Calculated properties

When a S_Ge-Al_Ge pair in diamond-cubic Ge (space group Fd-3m) (at the measured lattice, charge 0, spin 1/2, about C3v symmetry, nucleus: Ge with 4 Ge at 2.45 to 2.46 Å, 9.78 Å from the atom with the most spin, mean of 3 alike) is calculated with PBEsol on HSE06 geometries (remark: the cell is far too small for this state; sensitive to the k-mesh; rough, as it's sensitive to the k-mesh; the isotropic part lacks core polarization), the isotropic ⁷³Ge hyperfine coupling a is -8.15 MHz and the axial ⁷³Ge hyperfine coupling b (A∥ = a + 2b) is -0.11 MHz.

When Cl on Se's site next to Ta on W's site in 2H-WSe2 (space group P63/mmc) (2H polytype, at the measured lattice, charge 0, atom: Cl with 2 W at 2.47 Å and 1 Ta at 2.50 Å, part of the defect) is calculated with r²SCAN, the Bader charge of Cl (ground state) is -0.59 e.

We ran r2SCAN+rVV10//rev-vdW-DF2 on the reaction Rh(hfac)(CO)2* → Rh(CO)2* + hfac* on Rh(111) precovered with 10.2 Si per nm² (1.57 nm² cell, hfac: hexafluoroacetylacetonate) (remark: the same calculation in rev-vdW-DF2 missed its lab check on clean surfaces' barriers; the surface itself rearranges; the slab's lower magnetic state isn't used) and found that its activation barrier from the adsorbed reactant is 0.27 eV.

When the (110) facet of SrF2 (space group Fm-3m) (16.4 Å fluorite-type slab cut with steps, 4.09 × 11.58 Å surface cell, the F at 2.02 Å below the outermost atom) is calculated with r²SCAN, the Bader charge is -0.86 e and the shortest F-Sr distance is 2.438 Å.

When atomic layer deposition (thermal) of nickel on Ni(111) from Ni(iPr-dad)2, first O2 and then NH3 (doses: 10 Pa for 2 s then 100 Pa for 10 s then 100 Pa for 10 s, with 5 s purges, iPr-dad: 1,4-diisopropyl-1,4-diazabutadiene) is calculated with a mean-field microkinetic model on RPBE//rev-vdW-DF2 (worse than guessing on published processes) (remark: this model missed its lab check; the model has no sink for the precursor's carbon, so any that stays limits growth; saturation is unsure, as dense layers rebuild the surface; no growth of Ni, with solid NiO favoured; that may be false, as this functional puts deposition too far uphill), the net Ni growth per cycle (100 °C) is 0.00 atoms/nm² and the net Ni growth per cycle (200 °C) is 0.00 atoms/nm².

We ran HSE06 ΔSCF on r2SCAN+rVV10 geometries on a C atom (in a molecule with no bond to the surface; bonded to 3 H and Si; one of 3 alike) of intact adsorbed SiMe3(NMe2) on amorphous Si3N4 slab terminated by NH2 (4.3 nm⁻²) and NH (4.3 nm⁻²) (adsorbed at an areal density of 0.86/nm²) (remark: not checked against measurements; one small patch, and a learned potential made the glass; the surface is metastable, as it has a lower form) and found that its core-level C 1s binding-energy shift (relative to C bonded to 3 H and Si in gaseous SiMe3(NMe2)) is -0.75 eV.

When the reaction Al (second layer) + Ge (top layer) → Al (top layer) + Ge (second layer) (direct exchange between the top two layers; the two bonded atoms swap places directly, with no adatom or vacancy to help) on clean Si(001)-(2×1) with a top layer of Ge (lateral cell area of 2.36 nm²) is calculated with r2SCAN+rVV10 (remark: the reference surface relaxed to a lower form), the zero-point correction to the activation barrier is -0.04 eV.

When the reaction Cu* + Cl* + 2 NMe3(g) → Cu vacancy + CuCl(NMe3)2(g) at a top Cu atom (originally bonded to 3 Cl) on (110)-oriented CuCl surface (A = 1.60 nm² per surface cell) is calculated with ωB97M-V//r2SCAN+rVV10 (remark: not checked against measurements; the whole slab distorted, so it may not be the real surface), the overall reaction energy per atom removed is 0.49 eV.

When scission of surface-bound Mo(CO)6 into surface-bound Mo(CO)5 and CO on Mo(321) predosed with H to 10.8 atoms/nm² (lateral cell area: 1.67 nm²) is calculated with harmonic transition-state theory on r2SCAN+rVV10//rev-vdW-DF2 (remark: the same calculation in rev-vdW-DF2 missed its lab check on clean surfaces' barriers; the saddle has no imaginary mode on a rigid slab; may be too fast, as any rise to the separated fragments isn't counted), the log10 of the reaction probability per collision from the gas (300 °C, if the layer doesn't block it) is 0.0.

We ran DD-PBE0 on F occupying the oxygen site in amorphous 2:1:3 In-Ga-Zn oxide (nearest neighbors of the original O atom: Ga (1.86 Å), Zn (1.99 Å), Zn (2.07 Å), In (2.24 Å)) (remark: a learned potential made the glass; not checked against measurements; one site in one model) and found that its Fermi level, counted upwards from the conduction band minimum, at which the ion takes two electrons and parts into a neutral O vacancy and a distant ion (charge +1) is -0.26 eV.

When an O atom (bonded to 3 Ga; 3.64 Å from the defect) at an O vacancy holding one H (charge -1; as H on metal; the missing O was bonded to 3 Ga; nearest metals Ga at 1.9 Å, Ga at 2.0 Å, Ga at 2.2 Å, Ga at 3.0 Å and Ga at 3.2 Å) in amorphous Ga2O3 is calculated with HSE06 on r2SCAN geometries (remark: such values missed their lab check; a learned potential made the glass; metals trap two of the electrons), the quadrupole coupling C_Q of ¹⁷O is 5.54 MHz.

We ran r2SCAN with half a core hole on an O atom (neighbours Ga at 1.86 Å (which has 5 O), In at 2.02 Å (4 O), In at 2.20 Å (6 O)) in amorphous In-Ga-O with In:Ga = 3:1 (quenched structure 7, no defects, broadening of 1 eV, energy axis shifted so the ZnO peak matches experiment) (remark: not checked against measurements; a learned potential made the glass) and found that its peak cross-section of the O K-edge absorption (1st of 3 peaks) is 0.76 Mb, its peak cross-section of the O K-edge absorption (2nd of 3 peaks) is 0.81 Mb and its peak cross-section of the O K-edge absorption (3rd of 3 peaks) is 1.01 Mb.

We ran RPBE on r2SCAN geometries on Mo migration by the vacancy mechanism in TiSi (space group Pnma) (on Ti's site, paired with a vacancy of Ti, axes b < c < a) (remark: not checked against measurements) and found that its solute-vacancy binding energy (positive if they attract) is 0.25 eV.

We ran transition-state theory on rev-vdW-DF2 with r2SCAN+rVV10's prefactor on a single Ni adatom on monolayer 1T-PtS2 (remark: the same calculation in r2SCAN+rVV10 missed its lab check on barriers) and found that its rate per path of hopping in the easiest direction (25 °C) is 3.2e+07 s⁻¹, its rate per path of hopping in the easiest direction (100 °C) is 3.3e+08 s⁻¹, its rate per path of hopping in the easiest direction (250 °C) is 4.6e+09 s⁻¹ and its rate per path of hopping in the easiest direction (400 °C) is 2e+10 s⁻¹.

When interstitial O in amorphous In-Zn-O with an In/Zn atomic ratio of 1/5 (site that relaxes to a peroxide ion in charge state 0, with one O bonded to two In at 2.16 and 2.21 Å and the second O to two Zn at 1.97 and 2.00 Å) is calculated with HISS (remark: a learned potential made the glass; not checked against measurements, and a related check on crystals missed; a single hole may be bound too weakly; one site in one model; includes a lasting rearrangement of the glass; a lower form of another sort isn't counted), the effective correlation energy U is -0.46 eV.

When the splitting of the silicon–oxygen bond in Si(OH)F2-OH by the joint action of HF and the H3O⁺ cation in water (associative mechanism, 3 additional explicit waters, preformed etchant complex at 1 mol/L) is calculated with r2SCAN-D4/SMD//B3LYP-D4 (remark: this method missed its lab check), the Gibbs energy of the product complex relative to the separated reactants (25 °C) is 9.4 kJ/mol.

When the aqueous conversion of [Bi(H2PO4)2(H2O)4]⁺ (distorted pentagonal pyramidal, singlet, ligand bound by 2 phosphoryl O, protonated at phosphoryl O ×4) to [Bi(H2PO4)2(H2O)3]⁺ (square pyramidal, singlet, ligand bound by 2 phosphoryl O, protonated at phosphoryl O ×4) (balanced by liquid water; ligand, in any protonation state: phosphate) is calculated with ωB97M-V/SMD//B3LYP-D4 with no outer waters (remark: not checked against measurements), the standard Gibbs energy change at 25 °C is 7.8 kJ/mol.

We ran rev-vdW-DF2 on an ordered monolayer of the alkyne C6H10 (R-C≡CH → RCC* + ½ H2, R = butyl) on bare RuAl(110) surface (areal density 3.99 nm⁻², 1-molecule supercell) (remark: r2SCAN+rVV10's magnetism here may be an artefact) and found that its number of gauche bonds in the tails is 0 per cell, its mean number of bonds to the surface is 6 per molecule, its mean bond length from the molecule's C to the surface's Al is 2.04 Å and its mean bond length from the molecule's C to the surface's Ru is 2.17 Å.

When an N atom (bonded to 3 H, and to Ti of the surface) of intact adsorbed NH3 on bare anatase TiO2(101) (coverage 0.86 per nm²) is calculated with r2SCAN+rVV10, the shortest bond length N-H is 1.01 Å, the longest bond length N-H is 1.02 Å, the bond length N-Ti (to the surface) is 2.26 Å and the height above the adsorbate-free surface's top heavy atom is 1.3 Å.

When an O atom (bonded to 2 In and 1 Ga; 3.47 Å from the defect) at interstitial H (charge -1; as a hydroxyl; nearest metals In at 2.8 Å, In at 2.9 Å, Ga at 2.9 Å, In at 3.0 Å and In at 3.1 Å) in amorphous In-Ga-O with In:Ga = 2:1 is calculated with HSE06 on r2SCAN geometries (remark: such values missed their lab check; a learned potential made the glass; metals trap two of the electrons, and in HSE06 such forms are almost never as stable as charge +1; includes a lasting rearrangement of the glass), the quadrupole coupling C_Q of ¹⁷O is 3.13 MHz.

We ran transition-state theory on rev-vdW-DF2//r2SCAN+rVV10 on the reaction SiH4(g) + Cl* → SiH3* + HCl(g) (exchange with a surface group; the two bonds swap partners) at a surface Si atom on Cl:Si(111) surface (lateral cell size 1.15 nm²) (remark: not checked against measurements; a lower path may exist) and found that its log10 of the rate of crossing the barrier in s⁻¹ (from the gas at 1 Torr, per free site, 400 °C) is -24.4, its log10 of the rate of crossing the barrier in s⁻¹ (from the gas at 1 Torr, per free site, 600 °C) is -18.0, its log10 of the rate of crossing the barrier in s⁻¹ (from the gas at 1 Torr, per free site, 800 °C) is -14.0 and its log10 of the rate of crossing the barrier in s⁻¹ (from the gas at 1 Torr, per free site, 1000 °C) is -11.2.

When the gas-phase conversion of Pt(CH3)I(CO)2 to PtI2(CO)2 via protonolysis by HI with release of CH4 is calculated with ωB97X-D3(BJ), the reaction entropy at 298 K and 1 bar is -21.3 J/(mol K) and the zero-point contribution to the reaction enthalpy is 8.3 kJ/mol.

When a single Mn atom adsorbed on Ru(10-10) is calculated with r2SCAN+rVV10 (remark: this method missed its lab check on barriers; the slab's magnetism may be an artefact), the hopping diffusion barrier in the easiest direction is 0.142 eV and the hopping diffusion barrier in the second easiest direction is 0.966 eV.

When perovskite SrHfO3 with 1 Zn for Sr in 8 formula units (stress-free, space group Pm, pseudocubic axes a ≤ b ≤ c) is calculated with GGA-PBEsol (remark: not checked against measurements; includes local shifts around the defects), the mean polar displacement of Hf along a is 0.022 Å, the mean polar displacement of Hf along b is 0.000 Å, the mean polar displacement of Hf along c is 0.050 Å and the ionic polarization from formal charges is 13.5 μC/cm².

We ran r²SCAN on Si substituting for As at an undissociated screw dislocation in GaAs (space group F-43m) (Burgers vector 1/2⟨110⟩, line along ⟨110⟩, core structure: glide set, reconstructed with a double period, one defect per 16.0 Å of line) (remark: not checked against measurements) and found that its transition level above the bulk valence band (+1/-1, at the core) is 0.20 eV.

We ran r2SCAN on HSE06 geometries on a Vac_Al-Ga_Al pair in sapphire (Al2O3) (charge 0, spin 3/2, about C1 symmetry, nucleus: O with 3 Al at 1.85 to 2.06 Å and 1 Ga at 2.05 Å, 2.34 Å from the atom with the most spin) (remark: a state with opposed spins is lower; the ground state is unsure; in a test radical the isotropic part was over 25% off the all-electron value) and found that its isotropic ¹⁷O hyperfine coupling a is -11.9 MHz and its axial ¹⁷O hyperfine coupling b (A∥ = a + 2b) is -8.30 MHz.

When a Ga atom (bonded to 4 O; 3.51 Å from the defect) at an O vacancy with two H 3.4 and 5.8 Å away (charge +2; as one H on metal and a hydroxyl; the missing O was bonded to 2 Ga and 1 Zn; the metals nearest to the vacant site are Ga at 1.7 Å, Ga at 2.0 Å, Zn at 2.2 Å, Ga at 3.3 Å and Zn at 3.4 Å) in amorphous Ga-Zn-O with Ga:Zn = 2:1 is calculated with LAK on r2SCAN geometries (remark: such values missed their lab check; a learned potential made the glass; includes a lasting rearrangement of the glass), the quadrupole coupling C_Q of ⁷¹Ga is -22.0 MHz.

We ran RPBE//r2SCAN+rVV10 on the etch step (*O)2SiF2 + HF(g) + NH3(g) → (*O)SiF3 + *OH + NH3(g) (HF breaking the Si-O back bond, with NH3 as the proton's relay; once the site has reacted with 2 HF) on adsorbate-free α-quartz SiO2(0001) terminated by siloxane bridges (1.44 nm² slab model) (remark: not checked against measurements) and found that its co-adsorption energy of both molecules before reaction (negative if bound) is -0.45 eV, its reaction energy (from the separated reactants to the separated products) is -0.10 eV, its reaction energy (from the separated reactants to the separated products, at the best site found) is -0.39 eV and its reaction energy (from the separated reactants to the adsorbed products, before desorption) is -0.51 eV.

We ran BEEF-vdW on rev-vdW-DF2 geometries on an ordered monolayer of the carboxylic acid C13H26O2 (R-COOH → RCOO* + ½ H2, R = dodecyl) on bare WC(0001), ending in W (5.47 molecules per nm², 2 per cell) (remark: not checked against measurements) and found that its work function of the uncoated surface is 5.10 eV.

When an O atom (of a hydroxyl; neighbours In at 2.20 Å (which has 6 O), In at 2.21 Å (6 O), In at 2.38 Å (5 O); H at 0.967 Å; 0.97 Å from the defect) at interstitial H (charge +1; as a hydroxyl; nearest metals In at 2.6 Å, In at 2.7 Å, In at 2.7 Å, In at 3.0 Å and In at 3.1 Å) in amorphous In-Ga-Zn oxide (In:Ga:Zn = 4:1:1) (1 eV broadening, energy scale calibrated to ZnO's measured peak) is calculated with LAK with a full core hole on r2SCAN geometries (remark: such values missed their lab check; a learned potential made the glass), the onset of the O K-edge absorption (where the cross-section reaches 0.25 Mb) is 532.94 eV, the centroid of the O K-edge absorption (over 528 to 548 eV) is 538.76 eV, the peak energy of the O K-edge absorption (1st of 3 peaks) is 535.2 eV, the peak energy of the O K-edge absorption (2nd of 3 peaks) is 537.7 eV and the peak energy of the O K-edge absorption (3rd of 3 peaks) is 541.1 eV.

We ran ωB97X-D3(BJ) on the gas-phase oxidative addition Cu(hfac) + NH3 → CuH(hfac)(NH2) (hfac: hexafluoroacetylacetonate) (remark: a species has a lower, rearranged form; a species is a high-lying triplet, not what would really form) and found that its N-H distance (broken bond, in the product) is 2.56 Å, its N-H Mayer bond order (broken bond, in the product) is 0.00, its Cu-N distance (new bond in the product) is 1.97 Å, its Cu-N Mayer bond order (new bond in the product) is 0.57, its Cu-H distance (new bond in the product) is 1.54 Å and its Cu-H Mayer bond order (new bond in the product) is 0.90.

When gaseous GaH(NMe3) (name: hydrido(trimethylamine)gallium) is calculated with binary-encounter-Bethe (BEB) theory on Hartree-Fock orbitals with an ωB97M-V threshold (remark: this method missed its lab check), the peak total electron-impact ionization cross section is 14.4 Å².